Calculated properties

Q: What does r2SCAN+U give for ZnCo7B16O32 [C2, no. 5]?
A: The bulk modulus B0 is 191 GPa.

Q: What does HSE06 give for SmZrF7 [P21, no. 4] (remark: 4f levels left out)?
A: The computed direct gap Eg^dir is 8.46 eV.

Task: estimate the the study of adsorption in HSE06+D4 (starting from r2SCAN's structures) result for the (01-12) face of Sc3SiTe2 [P-3m1, no. 164].
Answer: H adsorption energy (HSE06+D4) -0.16 eV

Q: What does r²SCAN give for Ca5Co3Si4O16 [P-1, no. 2]?
A: The net magnetization is 0.0 μB per atom.

Task: estimate the HSE06 result for olivine-type LiMgAsO4.
Answer: computed direct gap Eg^dir 5.85 eV, ρ_calc 3.73 g cm⁻³ and E_compound − E_competing phases 7 meV/atom

Task: estimate the r²SCAN result for Ag2InBS4 [I-4, no. 82].
Answer: formation energy from the elements -0.5 eV per atom

Task: estimate the PBEsol result for the (0001) face of HoMgNi [P-62m, no. 189] (ISPIN = 1).
Answer: surface energy per unit area 1.2 J/m^2

Q: What does r2SCAN+rVV10 give for AlVO3 [R3c, no. 161]?
A: The net magnetization is 0.4 μB per atom.

Q: What does r²SCAN give for Y3Si5 [Fdd2]?
A: The elongation of the Wulff shape is 1.01, the flatness of the equilibrium crystal shape is 1.127, the relative area of the most exposed facet family in the Wulff construction is 30 %, the weighted surface energy γ̄ (Wulff shape) is 1.07 J/m^2, the formation energy of a 5-nanometer particle is -0.548 eV per atom and the sphericity of the Wulff shape is 0.95.

Q: What does vdW-DF3-opt2 give for BaCu [P63/mmc]?
A: The ρ_calc is 4.88 g cm⁻³, the E_compound − E_competing phases is -53 meV/atom and the Fermi-level density of states is 0.54 per eV per atom.

Task: estimate the r²SCAN result for PtSnO4 [I41md, no. 109].
Answer: modulus of rigidity (G) 86 GPa and Young's modulus 230 GPa

Q: What does r2SCAN+rVV10 give for SmRh2Zn3 [P6/mmm]?
A: The bulk modulus B0 is 133 GPa.